Computed values

According to r²SCAN, the recoil ejection of OH from the surface of Si0.5Ge0.5(100)-(2×1), with one H on each dimer atom, then modified (added O: 13.1 per nm²) (kick along the outward normal to the group OH as a whole, which has 1 O-Si bond to the surface and whose O lies 0.26 Å below the highest atom, 1.22 nm² cell at 0 K) has an O–Si internuclear separation for the bond holding it to the surface before the recoil is applied of 1.62 Å, an O-H bond distance internal to the group, pre-kick of 0.96 Å, a Σq_Bader of the group before the kick of -0.80 e and a pre-kick Bader charge of the kicked O of -1.46 e.